{"compound": "the gas-phase dissociative electron attachment e⁻ + TeCl(OMe) → Te(OMe)⁻ + Cl", "method": "CCSD(T)//ωB97X-D3(BJ)", "remark": "not checked against measurements", "0 K thermochemical threshold energy [eV]": 0.83}